1. vitreous Al2O3, reaction Al-O + HBr → Al-Br + H-O of one molecule with one Al-O bond, at one 1.91 Å bond picked as typical, with the attacked Al bonded to 5 O, and the leaving O to 4 Al at angles of 91°, 92° and 156° to the bond, before the molecule comes: r²SCAN+rVV10 (remark: a learned potential made the glass) Bader charge on Al at the site of attack 2.50 e, QTAIM charge of the leaving O atom -1.68 e
2. amorphous HfAl2O5, reaction Al-O + H2O → Al-OH + H-O of one molecule with one Al-O bond, at one 1.73 Å bond picked for a low transition state and for a low product, with the attacked Al bonded to 4 O, and the leaving O to 3 Al at angles of 116° and 125° to the bond, before the molecule comes: r²SCAN+rVV10 (remark: a learned potential made the glass) Bader charge on Al at the site of attack 2.48 e, QTAIM charge of the leaving O atom -1.66 e